Simulation summary

amorphous indium gallium zinc oxide with an atomic ratio of In:Ga:Zn = 2:1:2, O atom (bonded to 2 In and 2 Ga; 3.18 Å from the defect) at interstitial H (charge -1; as a hydroxyl; nearest metals Zn at 2.4 Å, Ga at 2.5 Å, Ga at 2.6 Å, In at 2.8 Å and Ga at 2.8 Å) by HSE06 on r2SCAN geometries (remark: such values missed their lab check; a learned potential made the glass; the structure isn't a minimum in HSE06; it may ionize in a larger cell; metals trap two of the electrons, and in HSE06 such forms are almost never as stable as charge +1; includes a lasting rearrangement of the glass) => NQCC C_Q for ¹⁷O -2.38 MHz
InGaZnO₄ with an amorphous structure, O atom (bonded to 1 In, 1 Ga and 2 Zn; 2.82 Å from the defect) at an O vacancy (charge +2; the missing O was bonded to 2 In and 2 Ga; nearest metals Ga at 2.2 Å, In at 2.3 Å, Ga at 2.3 Å, In at 2.7 Å and Zn at 3.0 Å) by HSE06 on r2SCAN geometries (remark: such values missed their lab check; a learned potential made the glass; includes a lasting rearrangement of the glass) => NQCC C_Q for ¹⁷O 2.18 MHz
In₂O₃ with an amorphous structure, O atom (bonded to 4 In; 2.81 Å from the defect) at an O vacancy holding two H (charge +2; as one H on metal and a hydroxyl; the missing O was bonded to 4 In; nearest metals In at 1.9 Å, In at 2.2 Å, In at 2.3 Å, In at 2.5 Å and In at 3.7 Å) by DFT (r2SCAN) (remark: such values missed their lab check; a learned potential made the glass) => NQCC C_Q for ¹⁷O 2.12 MHz, electric-field-gradient (EFG) asymmetry η 0.57
amorphous indium zinc oxide with an atomic In:Zn ratio of 1:2, O atom (bonded to 4 Zn at 1.92 to 2.03 Å), defect-free, quenched sample 2 by LAK on r2SCAN geometries (remark: such values missed their lab check; a learned potential made the glass) => NQCC C_Q for ¹⁷O 1.33 MHz
amorphous indium gallium zinc oxide with an atomic ratio of In:Ga:Zn = 1:1:4, O atom (bonded to 1 In and 3 Zn; 3.36 Å from the defect) at an O vacancy (charge 0; the missing O was bonded to 1 In and 3 Zn; nearest metals Zn at 1.5 Å, Zn at 1.7 Å, Zn at 1.8 Å, In at 2.3 Å and Zn at 3.3 Å) by HSE06 on r2SCAN geometries (remark: such values missed their lab check; a learned potential made the glass) => NQCC C_Q for ¹⁷O 2.15 MHz
amorphous In-Ga-Zn oxide (In:Ga:Zn = 2:1:1), O atom (bonded to 3 In; 3.83 Å from the defect) at interstitial H (charge -1; as H on metal; nearest metals In at 1.9 Å, In at 2.0 Å, Ga at 3.2 Å, Ga at 3.3 Å and In at 3.3 Å) by HSE06 on r2SCAN geometries (remark: such values missed their lab check; a learned potential made the glass; usually not the lowest form at this charge) => NQCC C_Q for ¹⁷O 3.54 MHz
amorphous indium gallium zinc oxide with an atomic ratio of In:Ga:Zn = 5:1:3, O atom (bonded to 2 In and 2 Zn at 1.91 to 2.25 Å), defect-free, quenched sample 4 by LAK on r2SCAN geometries (remark: such values missed their lab check; a learned potential made the glass) => NQCC C_Q for ¹⁷O -2.25 MHz
amorphous indium gallium oxide with an atomic In:Ga ratio of 3:1, O atom (bonded to 4 In; 2.91 Å from the defect) at interstitial H (charge -1; as a hydroxyl; nearest metals In at 2.6 Å, In at 2.6 Å, In at 2.6 Å, In at 2.8 Å and In at 3.1 Å) by DFT (r2SCAN) (remark: such values missed their lab check; a learned potential made the glass; it may ionize in a larger cell; metals trap two of the electrons, and in HSE06 such forms are almost never as stable as charge +1; includes a lasting rearrangement of the glass) => NQCC C_Q for ¹⁷O 2.54 MHz, electric-field-gradient (EFG) asymmetry η 0.42
amorphous indium gallium oxide with an atomic In:Ga ratio of 1:1, O atom (bonded to 1 In and 2 Ga; 3.12 Å from the defect) at an O vacancy holding one H (charge -1; as H on metal; the missing O was bonded to 3 In and 1 Ga; nearest metals In at 2.0 Å, Ga at 2.1 Å, In at 2.2 Å, In at 2.4 Å and Ga at 3.2 Å) by DFT (r2SCAN) (remark: such values missed their lab check; a learned potential made the glass; it may ionize in a larger cell; metals trap two of the electrons, and in HSE06 such forms are almost never as stable as charge +1) => NQCC C_Q for ¹⁷O 5.17 MHz, electric-field-gradient (EFG) asymmetry η 0.29
amorphous indium gallium zinc oxide with an atomic ratio of In:Ga:Zn = 3:1:2, O atom (bonded to 2 In and 2 Zn at 1.96 to 2.23 Å), defect-free, quenched sample 3 by DFT (r2SCAN) (remark: such values missed their lab check; a learned potential made the glass) => NQCC C_Q for ¹⁷O -2.13 MHz, electric-field-gradient (EFG) asymmetry η 0.76
amorphous Ga2O3, O atom (bonded to 2 Ga; 1.63 Å from the defect) at interstitial H (charge +1; as a hydroxyl; nearest metals Ga at 2.4 Å, Ga at 2.4 Å, Ga at 2.7 Å, Ga at 2.7 Å and Ga at 2.7 Å) by LAK on r2SCAN geometries (remark: such values missed their lab check; a learned potential made the glass) => NQCC C_Q for ¹⁷O -4.94 MHz
amorphous indium gallium zinc oxide with an atomic ratio of In:Ga:Zn = 1:2:1, O atom (bonded to 4 Ga; to 3 Ga without the defect; 3.43 Å from the defect) at an O vacancy (charge +2; the missing O was bonded to 2 Ga and 1 Zn; nearest metals Zn at 2.2 Å, Ga at 2.3 Å, Ga at 2.6 Å, Zn at 3.3 Å and Zn at 3.5 Å) by DFT (r2SCAN) (remark: such values missed their lab check; a learned potential made the glass) => NQCC C_Q for ¹⁷O 3.91 MHz, electric-field-gradient (EFG) asymmetry η 0.36